Simulation summary

Crystal  System  Theory  Remark  ⁶⁷Zn quadrupolar coupling constant C_Q [MHz]  Asymmetry parameter of the nuclear quadrupole interaction
amorphous InGaZnO₄ cooled from the melt at 270 K/ps  Zn atom (bonded to 4 O; 3.36 Å from the defect) at an O vacancy holding one H (charge -1; as H on metal; the missing O was bonded to 2 In and 1 Ga; nearest metals Zn at 1.7 Å, In at 2.0 Å, In at 2.5 Å, Zn at 3.0 Å and Ga at 3.5 Å)  DFT-r2SCAN  such values missed their lab check; a learned potential made the glass; it may ionize in a larger cell; metals trap two of the electrons, and in HSE06 such forms are almost never as stable as charge +1  24.3  0.55